Computed values

r2SCAN meta-GGA run on GaAs in F-43m, ordered alloy with Te on 1 of 8 As sites, neutral Ga8As7Te cell of symmetry F-43m, in tension along [111], other stresses relaxed finished: ε_trans along [1-10] at ε_axial = +15% = -2.2 %, ε_trans along [1-10] at ε_axial = +16.2% = -2.3 %, ε_trans along [1-10] at ε_axial = +17.5% = -2.2 %
r2SCAN meta-GGA run on titanium dioxide (TiO2) in P42/mnm, No. 136, rutile-type structure, uniaxial tension along [001], other stresses relaxed (remark: past the first instability in r2SCAN) finished: ε_trans along [100] at ε_axial = +45% = -8.3 %
r2SCAN meta-GGA run on CoAl in Pm-3m, under a constant hydrostatic pressure of 8 GPa, in tension along [111], other stresses relaxed, stress and strain counted from the hydrostatic state (remark: run without spin, though a magnetic state lies lower at the highest stress) finished: ε_trans (⊥ load, ⊥ [1-10]) at ε_axial = +15% = -2.8 %, ε_trans (⊥ load, ⊥ [1-10]) at ε_axial = +17.5% = -3.3 %, ε_trans (⊥ load, ⊥ [1-10]) at ε_axial = +20% = -3.8 %, ε_trans (⊥ load, ⊥ [1-10]) at ε_axial = +22.5% = -4.3 %, ε_trans (⊥ load, ⊥ [1-10]) at ε_axial = +25% = -4.7 %, ε_trans (⊥ load, ⊥ [1-10]) at ε_axial = +27.5% = -5.2 %
r2SCAN meta-GGA run on InAs in F-43m, in compression along [110], other stresses relaxed finished: strain perpendicular to both the compression axis and [001] at 12% axial shortening = 0.5 %
r2SCAN meta-GGA run on Y2O3 in Ia-3, bixbyite-type structure, in tension along [100], other stresses relaxed (remark: past the first instability in r2SCAN) finished: ε_trans (⊥ load, ⊥ [010]) at ε_axial = +24.4% = 1.4 %, ε_trans (⊥ load, ⊥ [010]) at ε_axial = +25% = 2.3 %
r2SCAN meta-GGA run on tungsten disilicide (WSi2) in I4/mmm, No. 139, C11b-type, [111] tensile loading, transverse and shear stresses relaxed (remark: past the first instability in r2SCAN) finished: ε_trans (⊥ load, ⊥ [1-10]) at ε_axial = +12.5% = -1.2 %, ε_trans (⊥ load, ⊥ [1-10]) at ε_axial = +15% = -1.4 %, ε_trans (⊥ load, ⊥ [1-10]) at ε_axial = +17.5% = -1.7 %, ε_trans (⊥ load, ⊥ [1-10]) at ε_axial = +18.1% = -1.8 %, ε_trans (⊥ load, ⊥ [1-10]) at ε_axial = +18.8% = -1.9 %, ε_trans (⊥ load, ⊥ [1-10]) at ε_axial = +19.4% = -2.0 %
r2SCAN meta-GGA run on tungsten (W) in Im-3m, No. 229, ordered substitutional alloy with Te occupying 1/16 of the W sites, neutral W15Te supercell, space group Pm-3m, uniaxial tension along [100], transverse stresses relaxed finished: ε_trans along [010] at ε_axial = +15% = -4.8 %, ε_trans along [010] at ε_axial = +16.2% = -5.2 %, ε_trans along [010] at ε_axial = +17.5% = -5.7 %
r2SCAN meta-GGA run on germanium (Ge) in Fd-3m, No. 227, ordered substitutional alloy with Al occupying 1/16 of the Ge sites, neutral Ge15Al supercell, space group F-43m, uniaxial tension along [111], all other stress components relaxed finished: ε_trans (⊥ load, ⊥ [1-10]) at ε_axial = +1% = -0.2 %, ε_trans (⊥ load, ⊥ [1-10]) at ε_axial = +2.5% = -0.5 %, ε_trans (⊥ load, ⊥ [1-10]) at ε_axial = +5% = -0.9 %, ε_trans (⊥ load, ⊥ [1-10]) at ε_axial = +7.5% = -1.2 %, ε_trans (⊥ load, ⊥ [1-10]) at ε_axial = +10% = -1.4 %, ε_trans (⊥ load, ⊥ [1-10]) at ε_axial = +12.5% = -1.7 %
r2SCAN meta-GGA run on zirconium dioxide (ZrO2) in P42/nmc, No. 137, tetragonal polymorph, stretched along [110] under uniaxial stress finished: ε_trans (⊥ load, ⊥ [001]) at ε_axial = +1% = -0.2 %, ε_trans (⊥ load, ⊥ [001]) at ε_axial = +2.5% = -0.6 %
r2SCAN+rVV10 run on antimony(III) telluride (Sb2Te3) in R-3m, No. 166, tetradymite structure, tensile loading in the [10-10] direction, all other stress components relaxed to zero finished: ε_trans along [-12-10] at ε_axial = +1% = -0.2 %, ε_trans along [-12-10] at ε_axial = +2.5% = -0.5 %, ε_trans along [-12-10] at ε_axial = +5% = -1.0 %
r2SCAN meta-GGA run on nickel monoaluminide (NiAl) in Pm-3m, No. 221, [210] tensile deformation with full transverse and shear relaxation (remark: past the first instability in r2SCAN) finished: ε_trans (⊥ load, ⊥ [001]) at ε_axial = +30% = -7.2 %, ε_trans (⊥ load, ⊥ [001]) at ε_axial = +32.5% = -7.8 %, ε_trans (⊥ load, ⊥ [001]) at ε_axial = +35% = -8.4 %, ε_trans (⊥ load, ⊥ [001]) at ε_axial = +37.5% = -9.0 %, ε_trans (⊥ load, ⊥ [001]) at ε_axial = +40% = -9.6 %, ε_trans (⊥ load, ⊥ [001]) at ε_axial = +42.5% = -10.2 %
r2SCAN meta-GGA run on niobium monocarbide (NbC) in Fm-3m, No. 225, [110] tensile deformation with full transverse and shear relaxation (remark: past the first instability in r2SCAN) finished: ε_trans along [001] at ε_axial = +25% = -4.0 %, ε_trans along [001] at ε_axial = +27.5% = -4.3 %, ε_trans along [001] at ε_axial = +30% = -4.6 %, ε_trans along [001] at ε_axial = +32.5% = -4.9 %, ε_trans along [001] at ε_axial = +35% = -5.2 %, ε_trans along [001] at ε_axial = +37.5% = -5.5 %
r2SCAN meta-GGA run on zirconium nitride (ZrN) in Fm-3m, No. 225, constant hydrostatic P = −2 GPa, tension ∥ [111], other σij relaxed, σ and ε referenced to the state under P alone finished: ε_trans along [1-10] at ε_axial = +15% = -3.1 %, ε_trans along [1-10] at ε_axial = +17.5% = -3.4 %
r2SCAN+rVV10 run on molybdenum disulphide (MoS2) in P63/mmc, No. 194, 2H, uniaxial tensile stress along [10-10] finished: ε_trans (⊥ load, ⊥ [-12-10]) at ε_axial = +15% = -2.3 %, ε_trans (⊥ load, ⊥ [-12-10]) at ε_axial = +17.5% = -2.7 %, ε_trans (⊥ load, ⊥ [-12-10]) at ε_axial = +20% = -3.0 %, ε_trans (⊥ load, ⊥ [-12-10]) at ε_axial = +22.5% = -3.4 %, ε_trans (⊥ load, ⊥ [-12-10]) at ε_axial = +25% = -3.7 %, ε_trans (⊥ load, ⊥ [-12-10]) at ε_axial = +27.5% = -4.0 %
r2SCAN meta-GGA run on sodium chloride (NaCl) in Fm-3m, No. 225, [110] tensile deformation with full transverse and shear relaxation finished: ε_trans (⊥ load, ⊥ [001]) at ε_axial = +15% = -3.8 %, ε_trans (⊥ load, ⊥ [001]) at ε_axial = +17.5% = -4.1 %, ε_trans (⊥ load, ⊥ [001]) at ε_axial = +18.1% = -4.1 %, ε_trans (⊥ load, ⊥ [001]) at ε_axial = +18.8% = -4.1 %, ε_trans (⊥ load, ⊥ [001]) at ε_axial = +20% = -4.1 %
r2SCAN meta-GGA run on silicon carbide (SiC) in P63mc, No. 186, wurtzite, uniaxial tension along [2-1-10], all other stress components relaxed finished: ε_trans along [0001] at ε_axial = +1% = -0.1 %, ε_trans along [0001] at ε_axial = +2.5% = -0.2 %, ε_trans along [0001] at ε_axial = +5% = -0.4 %, ε_trans along [0001] at ε_axial = +7.5% = -0.5 %, ε_trans along [0001] at ε_axial = +10% = -0.7 %, ε_trans along [0001] at ε_axial = +12.5% = -0.9 %
r2SCAN meta-GGA run on indium(III) oxide (In2O3) in Ia-3, No. 206, bixbyite-type, [111] tensile loading, all other stress components relaxed finished: ε_trans along [2-1-1] at ε_axial = +13.3% = -3.4 %, ε_trans along [2-1-1] at ε_axial = +15% = -3.7 %, ε_trans along [2-1-1] at ε_axial = +17.5% = -3.9 %
r2SCAN meta-GGA run on ruthenium(IV) oxide (RuO2) in P42/mnm, No. 136, rutile-type structure, uniaxial tension along [110], other stresses relaxed (remark: run without spin, though a magnetic state lies lower at the highest stress; past the first instability in r2SCAN) finished: ε_trans along [001] at ε_axial = +5% = -1.8 %, ε_trans along [001] at ε_axial = +6.2% = -2.3 %, ε_trans along [001] at ε_axial = +7.5% = -2.8 %, ε_trans along [001] at ε_axial = +8.8% = -3.8 %, ε_trans along [001] at ε_axial = +9.4% = -4.8 %
r2SCAN meta-GGA run on ruthenium (Ru) in P63/mmc, No. 194, ordered substitutional alloy with In occupying 1/16 of the Ru sites, neutral Ru15In supercell, space group P-6m2, uniaxial tension along [0001], all other stress components relaxed (remark: run without spin, though a magnetic state lies lower at the highest stress) finished: ε_trans (⊥ load, ⊥ [2-1-10]) at ε_axial = +1% = -0.3 %, ε_trans (⊥ load, ⊥ [2-1-10]) at ε_axial = +2.5% = -0.6 %, ε_trans (⊥ load, ⊥ [2-1-10]) at ε_axial = +5% = -1.1 %, ε_trans (⊥ load, ⊥ [2-1-10]) at ε_axial = +7.5% = -1.5 %, ε_trans (⊥ load, ⊥ [2-1-10]) at ε_axial = +10% = -2.0 %, ε_trans (⊥ load, ⊥ [2-1-10]) at ε_axial = +12.5% = -2.4 %
r2SCAN meta-GGA run on boron nitride (BN) in P63mc, No. 186, wurtzite, uniaxial tension along [10-10], all other stress components relaxed finished: ε_trans along [-12-10] at ε_axial = +1% = -0.1 %, ε_trans along [-12-10] at ε_axial = +2.5% = -0.3 %, ε_trans along [-12-10] at ε_axial = +5% = -0.5 %, ε_trans along [-12-10] at ε_axial = +7.5% = -0.7 %, ε_trans along [-12-10] at ε_axial = +8.8% = -0.8 %, ε_trans along [-12-10] at ε_axial = +10% = -0.9 %
r2SCAN meta-GGA run on boron arsenide (BAs) in F-43m, No. 216, pulled along [100] under a steady isostatic pressure of 4 GPa, otherwise free to deform, stress and strain zeroed after pressurization finished: ε_trans along [010] at ε_axial = +1% = -0.2 %, ε_trans along [010] at ε_axial = +2.5% = -0.5 %, ε_trans along [010] at ε_axial = +5% = -0.9 %, ε_trans along [010] at ε_axial = +7.5% = -1.2 %, ε_trans along [010] at ε_axial = +10% = -1.4 %, ε_trans along [010] at ε_axial = +12.5% = -1.6 %
r2SCAN meta-GGA run on aluminum nitride (AlN) in P63mc, No. 186, ordered substitutional alloy with B occupying 1/4 of the Al sites, wurtzite structure, neutral Al3BN4 cell of symmetry Cm, B fills whole (0001) planes, in tension along [0001], other stresses relaxed (remark: the cell distorts with no load, and only one orientation of that was followed; B has broken a bond, so the cell is no longer wurtzite) finished: ε_trans along [-12-10] at ε_axial = +15% = -1.2 %, ε_trans along [-12-10] at ε_axial = +17.5% = -1.2 %, ε_trans along [-12-10] at ε_axial = +18.8% = -1.2 %, ε_trans along [-12-10] at ε_axial = +20% = -1.2 %
r2SCAN meta-GGA run on rhodium metal (Rh) in Fm-3m, No. 225, [110] compression with full transverse and shear relaxation (remark: past the first instability in r2SCAN) finished: strain perpendicular to both the compression axis and [001] at 12% axial shortening = 1.0 %, strain perpendicular to both the compression axis and [001] at 14% axial shortening = 0.9 %, strain perpendicular to both the compression axis and [001] at 16% axial shortening = 0.2 %, strain perpendicular to both the compression axis and [001] at 17.3% axial shortening = 0.8 %, strain perpendicular to both the compression axis and [001] at 18% axial shortening = 1.2 %, strain perpendicular to both the compression axis and [001] at 18.5% axial shortening = 1.7 %
r2SCAN meta-GGA run on Be in P63/mmc, in tension along [10-10], other stresses relaxed finished: ε_trans (⊥ load, ⊥ [-12-10]) at ε_axial = +15% = -1.2 %, ε_trans (⊥ load, ⊥ [-12-10]) at ε_axial = +17.5% = -1.4 %, ε_trans (⊥ load, ⊥ [-12-10]) at ε_axial = +20% = -1.6 %, ε_trans (⊥ load, ⊥ [-12-10]) at ε_axial = +22.5% = -1.8 %, ε_trans (⊥ load, ⊥ [-12-10]) at ε_axial = +25% = -2.0 %, ε_trans (⊥ load, ⊥ [-12-10]) at ε_axial = +27.5% = -2.3 %